Simulation summary

When Sc3In3GaN7 (space group R3m) is calculated with r2SCAN+rVV10 (remark: doubtful: it includes the strain energy of another functional's geometry), the formation energy per atom is -0.98 eV atom⁻¹.
We ran SevenNet-0 (machine-learned potential) on hexagonal PbHf2N (space group P63/mmc) and found that its formation energy per atom is -1.00 eV atom⁻¹.
When Ba$_3$TiZr$_2$O$_9$ (space group #164) is calculated with DFT (PBEsol), the formation energy per atom is -3.33 eV atom⁻¹.
When Ca$_2$Sc$_2$O$_5$ (space group #123) is calculated with SCAN+rVV10, the formation energy per atom is -3.46 eV atom⁻¹.
When Ba$_3$HfTi$_2$P$_6$ (space group #12) is calculated with DFT (PBEsol), the formation energy per atom is -1.03 eV atom⁻¹.
When VCuAs (space group #129) is calculated with PET-OMat-S (machine-learned potential), the formation energy per atom is -0.22 eV atom⁻¹.
When Cr$_2$GaC (space group #12) is calculated with RPA@PBEsol (remark: doubtful: it includes the strain energy of another functional's geometry), the formation energy per atom is -0.11 eV atom⁻¹.
We ran rev-vdW-DF2 on ScAg$_5$Si (space group #123) (remark: doubtful: it includes the strain energy of another functional's geometry) and found that its formation energy per atom is 0.05 eV atom⁻¹.